Within PBEsol, CsCl-type LaIn (space group Pm-3m) (r2SCAN structure) (remark: the lattice has imaginary phonons at 295 K in one or more functionals) is found to have an average carrier speed at the Fermi level of 5.80 ×10⁵ m/s. YRh₂Ge₂ (space group I4/mmm) (crystal structure from r2SCAN) was studied in r2SCAN+SOC, where its average carrier speed at the Fermi level equals 5.54 ×10⁵ m/s. Ni₂Si (space group Pnma) (crystal structure from r2SCAN, cell edges b, a, c in order of increasing length) was studied in HSE06, where its average carrier speed at the Fermi level equals 6.52 ×10⁵ m/s. HfOsSi (space group Ima2) (geometry optimized at the r²SCAN level, axis convention c < a < b) was studied in PBEsol, where its average carrier speed at the Fermi level equals 3.97 ×10⁵ m/s. ScPtIn (space group P-62m) (r2SCAN structure) was studied in r2SCAN+SOC, where its average carrier speed at the Fermi level equals 4.07 ×10⁵ m/s. Within r2SCAN+SOC, A15 Nb₃Pt (crystal structure from r2SCAN) (remark: the lattice has imaginary phonons at 295 K in one or more functionals) is found to have an average carrier speed at the Fermi level of 1.91 ×10⁵ m/s. Within r²SCAN, 413 MAX phase AlTi₄N₃ (crystal structure from r2SCAN) is found to have an average carrier speed at the Fermi level of 3.16 ×10⁵ m/s. Within LAK, hexagonal Mg₂Ni (crystal structure from r2SCAN) is found to have an average carrier speed at the Fermi level of 4.94 ×10⁵ m/s.